Calculated properties

Mo3Te4Se2, 2D slab by DFT (PBE) (remark: doubtful: the cell and its end members may not have kept one structure) → mixing energy relative to isostructural MoTe2 and MoSe2 sheets 7.136 meV atom⁻¹
Mo3Te2Se4, 2D slab by PW91 (remark: doubtful: it includes the strain energy of another functional's geometry) → mixing energy relative to isostructural MoTe2 and MoSe2 sheets 6.647 meV atom⁻¹